Simulation summary

LAK gives rhombohedral HfZrTi2N4 [R3m] (at 9 GPa) a density of electronic states g(E) within roughly 0.2 eV on either side of the Fermi level of 0.320 states/eV per atom. r²SCAN+D3(BJ)-ATM gives rhombohedral Zr5Al2B3 [R-3m] a density of electronic states g(E) within roughly 0.2 eV on either side of the Fermi level of 0.638 states/eV per atom. GGA-PBEsol gives tetragonal Ti4Pt5Al [P4/mmm] a density of electronic states g(E) within roughly 0.2 eV on either side of the Fermi level of 0.836 states/eV per atom. r²SCAN predicts that Nb5Ru [P4/mmm] (+2% biaxial strain in the (001) plane) has a density of electronic states g(E) within roughly 0.2 eV on either side of the Fermi level of 0.754 states/eV per atom, a strain energy of 13.91 meV/atom and a direction-averaged in-plane stress σip (positive for tension) of 6.566 GPa. PBEsol+U predicts that tetragonal SrEu3Mg4 [P4/mmm] has a density of electronic states g(E) within roughly 0.2 eV on either side of the Fermi level of 0.806 states/eV per atom, a spin polarization near EF of 7.05 % and a max. atomic spin moment ms of 6.786 μB. r²SCAN predicts that CoAu5In2Bi2 [P3m1] (at 1 GPa) (remark: doubtful) has a density of electronic states g(E) within roughly 0.2 eV on either side of the Fermi level of 0.419 states/eV per atom. GGA-PBEsol gives tetragonal Y2AuZn3 [P4mm] a density of electronic states g(E) within roughly 0.2 eV on either side of the Fermi level of 0.721 states/eV per atom. rev-vdW-DF2 predicts that rock-salt LuBi (-0.5% uniaxial strain parallel to [001]) has a density of electronic states g(E) within roughly 0.2 eV on either side of the Fermi level of 0.149 states/eV per atom, a strain energy of 0.312 meV/atom and a uniaxial stress σ (positive in tension) of -0.705 GPa. vdW-DF3-opt1 predicts that orthorhombic AuCuZn2 [Pmmn] (-2.4% (001) biaxial strain, out-of-plane dimension fixed) has a density of electronic states g(E) within roughly 0.2 eV on either side of the Fermi level of 0.282 states/eV per atom. r²SCAN gives monoclinic Au3Li7 [C2/m] a density of electronic states g(E) within roughly 0.2 eV on either side of the Fermi level of 0.307 states/eV per atom, a G_VRH of 12.07 GPa, an isotropic Young's modulus in the Voigt–Reuss–Hill (VRH) scheme of 32.83 GPa, a VRH Poisson's ratio of 0.360, a longitudinal wave speed cL in a polycrystal of 2.812 km s⁻¹ and a polycrystalline shear wave velocity of 1.316 km s⁻¹. GGA-PBEsol gives BaMgAgGa [R3m] (+3.6% uniaxial strain along [0001], other dimensions held) a density of electronic states g(E) within roughly 0.2 eV on either side of the Fermi level of 0.644 states/eV per atom, a Fermi-surface average of vF of 3.652 10⁵ m/s and a uniaxial stress σ (positive in tension) of 1.732 GPa. HSE12 predicts that TaCuGa2 [P4/mmm] has a density of electronic states g(E) within roughly 0.2 eV on either side of the Fermi level of 0.142 states/eV per atom. AM05 gives La3Au2 [P4/mbm] a density of electronic states g(E) within roughly 0.2 eV on either side of the Fermi level of 1.165 states/eV per atom. GGA-PBEsol predicts that cubic Cu3As [Pm-3n] (remark: doubtful) has a density of electronic states g(E) within roughly 0.2 eV on either side of the Fermi level of 0.290 states/eV per atom. optB88-vdW predicts that tetragonal BaPbIrGe2 [I4mm] has a density of electronic states g(E) within roughly 0.2 eV on either side of the Fermi level of 0.396 states/eV per atom. r²SCAN predicts that tetragonal Pt3Ni3GeSi2 [I-4m2] (at 4 GPa) has a density of electronic states g(E) within roughly 0.2 eV on either side of the Fermi level of 0.310 states/eV per atom. DFT-LDA gives orthorhombic In5N2Sb3 [Imm2] (+0.8% uniaxial strain parallel to [010]) a density of electronic states g(E) within roughly 0.2 eV on either side of the Fermi level of 0.255 states/eV per atom. GGA-PBEsol predicts that orthorhombic Hf3Cr2In3 [Immm] (remark: not the ground state) has a density of electronic states g(E) within roughly 0.2 eV on either side of the Fermi level of 0.867 states/eV per atom, a spin polarization near EF of -19.29 %, a G_VRH of 48.22 GPa, an isotropic Young's modulus in the Voigt–Reuss–Hill (VRH) scheme of 126.4 GPa, a max. atomic spin moment ms of 2.051 μB and a VRH Poisson's ratio of 0.311. PBEsol+SOC gives cubic Ba2CoOsO6 [Fm-3m] (remark: not the ground state) a density of electronic states g(E) within roughly 0.2 eV on either side of the Fermi level of 0.792 states/eV per atom, a max. atomic spin moment ms of 2.556 μB and a largest absolute orbital contribution to an atom's magnetic moment of 0.214 μB. r²SCAN predicts that ZrAu8 [I4/mmm] has a density of electronic states g(E) within roughly 0.2 eV on either side of the Fermi level of 0.492 states/eV per atom. GGA-PBEsol predicts that rhombohedral CaPb2 [R-3m] has a density of electronic states g(E) within roughly 0.2 eV on either side of the Fermi level of 0.230 states/eV per atom, a Fermi-surface average of vF of 5.155 10⁵ m/s, a G_VRH of 18.34 GPa, an isotropic Young's modulus in the Voigt–Reuss–Hill (VRH) scheme of 46.45 GPa, an elastic stiffness constant C11 of 52.37 GPa and an elastic stiffness constant C12 of 22.25 GPa. DFT-LDA predicts that PdTa2Se6 [C2/m] (on the lattice of PdV2Se6) has a density of electronic states g(E) within roughly 0.2 eV on either side of the Fermi level of 0.472 states/eV per atom. HISS gives EuPt4Ag [F-43m] (remark: not the ground state; doubtful) a density of electronic states g(E) within roughly 0.2 eV on either side of the Fermi level of 0.451 states/eV per atom. r²SCAN+D3(BJ)-ATM gives orthorhombic MgRuAl [Amm2] (same cell size and shape as MgRuGa) a density of electronic states g(E) within roughly 0.2 eV on either side of the Fermi level of 0.332 states/eV per atom. mBEEF gives tetragonal MgSc2Ir [P4/mmm] a density of electronic states g(E) within roughly 0.2 eV on either side of the Fermi level of 0.543 states/eV per atom and a Fermi-surface average of vF of 4.211 10⁵ m/s. GGA-PBEsol predicts that TaV2MoO6 [R3] (-0.8% biaxial strain in the (0001) plane) has a density of electronic states g(E) within roughly 0.2 eV on either side of the Fermi level of 0.350 states/eV per atom, a spin polarization near EF of 58.52 %, a max. atomic spin moment ms of 1.319 μB, a strain energy of 1.162 meV/atom and a direction-averaged in-plane stress σip (positive for tension) of -2.348 GPa. rev-vdW-DF2 predicts that orthorhombic YIrGe2 [Cmcm] has a density of electronic states g(E) within roughly 0.2 eV on either side of the Fermi level of 0.433 states/eV per atom. PBEsol+SOC gives tetragonal TaV5Rh2 [P-4m2] (+2% (001) biaxial strain, out-of-plane dimension fixed) (remark: doubtful: the average over energy may be far from the value at the Fermi level itself, and can even change the other way) a density of electronic states g(E) within roughly 0.2 eV on either side of the Fermi level of 0.877 states/eV per atom. HSE predicts that tetragonal LuGaSn2 [P4/nmm] has a density of electronic states g(E) within roughly 0.2 eV on either side of the Fermi level of 0.320 states/eV per atom. r²SCAN predicts that orthorhombic Co3Si [Pmmn] has a density of electronic states g(E) within roughly 0.2 eV on either side of the Fermi level of 0.982 states/eV per atom, a spin polarization near EF of -62.98 %, a max. atomic spin moment ms of 1.463 μB and an energy relative to the P63/mmc phase of -16.28 meV/atom. r²SCAN predicts that rutile VO2 [P4_2/mnm] (-1.5% uniaxial strain parallel to [110]) has a density of electronic states g(E) within roughly 0.2 eV on either side of the Fermi level of 0.459 states/eV per atom, a spin polarization near EF of 100 %, a max. atomic spin moment ms of 1.131 μB, a strain energy of 3.606 meV/atom and a uniaxial stress σ (positive in tension) of -7.543 GPa. r²SCAN predicts that tetragonal Sc2Hf2CoIrCu2 [P-4m2] (under biaxial strain of +4.5% in the (100) plane) has a density of electronic states g(E) within roughly 0.2 eV on either side of the Fermi level of 0.696 states/eV per atom, a strain energy of 40.11 meV/atom and a direction-averaged in-plane stress σip (positive for tension) of 8.107 GPa.